Simulation summary

| Crystal | Space group | Case | Method | Remark | Result |
|---|---|---|---|---|---|
| MoSTe | P3m1, No. 156 | +1% biaxial strain in the (0001) plane | rev-vdW-DF2 | - | density of states within about 0.4 eV of the Fermi energy 0.126 states/eV per atom |
| WMo2ReS8 | P-6m2 | -1.2% biaxial strain in the (0001) plane | LDA | - | density of states within about 0.4 eV of the Fermi energy 0.241 states/eV per atom |
| LuMnHg2 | P4/mmm, No. 123 | +2% biaxial strain in the (100) plane, other dimensions held | PBEsol | - | density of states within about 0.4 eV of the Fermi energy 0.685 states/eV per atom; largest single-site spin moment (m_max) 3.839 Bohr magnetons; strain-induced change in total energy 8.688 meV per atom; average of the two in-plane principal stresses (tension taken as positive) 3.462 GPa |
| Hf2WTiO8 | Pm | - | LDA | - | density of states within about 0.4 eV of the Fermi energy 0.387 states/eV per atom; largest single-site spin moment (m_max) 0.028 Bohr magnetons |
| Co2Pd3Ni3Ge8 | Pm, No. 6 | +1.6% biaxial strain in the (100) plane | r2SCAN | - | density of states within about 0.4 eV of the Fermi energy 0.352 states/eV per atom |
| AlB2As3 | P-3m1, No. 164 | at 3 GPa | LDA | - | density of states within about 0.4 eV of the Fermi energy 0.331 states/eV per atom |
| Sb4SeS | P3m1 | - | rev-vdW-DF2 | doubtful | density of states within about 0.4 eV of the Fermi energy 0.458 states/eV per atom |
| PbSi7C4Ge4 | P3m1, No. 156 | at 5 GPa | LAK | - | density of states within about 0.4 eV of the Fermi energy 0.248 states/eV per atom |
| Cd6S5Se | P-3m1, No. 164 | - | PBEsol | doubtful | density of states within about 0.4 eV of the Fermi energy 0.097 states/eV per atom |
| Sc2Bi2AsCl | P3m1, No. 156 | on the lattice of Lu2Bi2AsCl | r2SCAN+D3(BJ) | - | density of states within about 0.4 eV of the Fermi energy 0.690 states/eV per atom |
| TaW2MoSe8 | P-6m2, No. 187 | - | SCAN | - | density of states within about 0.4 eV of the Fermi energy 0.194 states/eV per atom |
| Li7Sn2 | Cmmm, No. 65 | +1.5% uniaxial strain along [010], other dimensions held | r2SCAN | - | density of states within about 0.4 eV of the Fermi energy 0.144 states/eV per atom |
| CrGa4 | C2/m | +1% biaxial strain in the (001) plane | LDA | - | density of states within about 0.4 eV of the Fermi energy 0.500 states/eV per atom; largest single-site spin moment (m_max) 3.064 Bohr magnetons |
| NbWMo2S8 | Cm, No. 8 | at 4.5 GPa | GFN1-xTB (tight binding) | - | density of states within about 0.4 eV of the Fermi energy 0.312 states/eV per atom |
| Ba2LaAg3O7 | Pmmm, No. 47 | - | vdW-DF2 | - | density of states within about 0.4 eV of the Fermi energy 0.290 states/eV per atom |
| MgNi2P | Pnma | +1% uniaxial strain along [001] | r2SCAN | - | density of states within about 0.4 eV of the Fermi energy 0.360 states/eV per atom |
| TiPtSi2 | Pm, No. 6 | +3% uniaxial strain along [100], other dimensions held | PBEsol | - | density of states within about 0.4 eV of the Fermi energy 0.630 states/eV per atom; strain-induced change in total energy 10.59 meV per atom; uniaxial stress σ (positive in tension) 7.091 GPa |
| Ta2NbC3 | C2/m, No. 12 | - | PBE | - | density of states within about 0.4 eV of the Fermi energy 0.333 states/eV per atom |
| Hf5SnN6 | C2/m, No. 12 | +2.4% biaxial strain in the (010) plane | PBEsol | - | density of states within about 0.4 eV of the Fermi energy 0.288 states/eV per atom; strain-induced change in total energy 17.84 meV per atom; average of the two in-plane principal stresses (tension taken as positive) 9.640 GPa |
| Nb2WMoSe8 | Pmm2, No. 25 | - | GFN1-xTB (tight binding) | - | density of states within about 0.4 eV of the Fermi energy 0.551 states/eV per atom |
| Nb2TiMoO8 | Pmmm, No. 47 | - | LAK | - | density of states within about 0.4 eV of the Fermi energy 0.311 states/eV per atom; spin polarization ratio near the Fermi energy 34.73 %; largest single-site spin moment (m_max) 1.733 Bohr magnetons |
| WNbS4 | P21/m, No. 11 | at 6 GPa | LDA | - | density of states within about 0.4 eV of the Fermi energy 0.363 states/eV per atom |
| Sn5Ge11 | Pmm2 | +1.5% biaxial strain in the (010) plane, other dimensions held | PBEsol | - | density of states within about 0.4 eV of the Fermi energy 0.085 states/eV per atom; strain-induced change in total energy 4.994 meV per atom; average of the two in-plane principal stresses (tension taken as positive) 1.924 GPa |
| NiO (nickel oxide) | - | 2D sheet, on the lattice of SnO | LDA | - | density of states within about 0.4 eV of the Fermi energy 1.202 states/eV per atom; largest single-site spin moment (m_max) 0.001 Bohr magnetons |
| AgCuAs2S2 | Pmn21, No. 31 | -1% uniaxial strain along [100] | PBE+D3 | - | density of states within about 0.4 eV of the Fermi energy 0.087 states/eV per atom; strain-induced change in total energy 0.381 meV per atom; uniaxial stress σ (positive in tension) -0.608 GPa |
| ZrTi7Si8 | Pmmm | +1% uniaxial strain along [100] | PBE | - | density of states within about 0.4 eV of the Fermi energy 0.575 states/eV per atom |
| PbSiGe2 | P3m1, No. 156 | +1.6% biaxial strain in the (0001) plane, other dimensions held | r2SCAN | - | density of states within about 0.4 eV of the Fermi energy 0.141 states/eV per atom |
| CoAgNi | P3m1, No. 156 | -1.5% uniaxial strain along [0001] | vdW-DF | doubtful | density of states within about 0.4 eV of the Fermi energy 1.203 states/eV per atom; largest single-site spin moment (m_max) 1.751 Bohr magnetons; strain-induced change in total energy 1.746 meV per atom; uniaxial stress σ (positive in tension) -2.590 GPa |
| RhCo | Imma, No. 74 | - | r2SCAN | doubtful: a missing or small moment may come from starting with too little spin, or none | density of states within about 0.4 eV of the Fermi energy 1.671 states/eV per atom |
| TaNb5P6 | Imm2, No. 44 | -2.4% biaxial strain in the (010) plane | PBE | - | density of states within about 0.4 eV of the Fermi energy 0.234 states/eV per atom; strain-induced change in total energy 18.86 meV per atom; average of the two in-plane principal stresses (tension taken as positive) -7.921 GPa |
| β-copper pyrophosphate | C2/m, No. 12 | +1% biaxial strain in the (100) plane | PBEsol | not the ground state | density of states within about 0.4 eV of the Fermi energy 0.184 states/eV per atom; spin polarization ratio near the Fermi energy -16.48 %; largest single-site spin moment (m_max) 0.593 Bohr magnetons; strain-induced change in total energy 0.969 meV per atom; average of the two in-plane principal stresses (tension taken as positive) 1.758 GPa |
| VO2 (vanadium dioxide) | I41/amd, No. 141 | - | revPBE | - | density of states within about 0.4 eV of the Fermi energy 0.632 states/eV per atom; spin polarization ratio near the Fermi energy 97.24 %; largest single-site spin moment (m_max) 0.880 Bohr magnetons |